{"formula": "dipolar dissociation (DD) channel e⁻ + ZnH2 → H⁻ + [ZnH]⁺ + e⁻ (gas phase)", "xc": "ωB97M-V//ωB97X-D3(BJ)", "remark": "not checked against measurements", "thermochemical threshold energy at 0 K [eV]": 10.44}
{"formula": "the gas-phase dissociative electron attachment e⁻ + SnMeI3 → SnMeI2 + I⁻", "xc": "r2SCAN-D4//ωB97X-D3(BJ)", "remark": "not checked against measurements", "thermochemical threshold energy at 0 K [eV]": -0.56}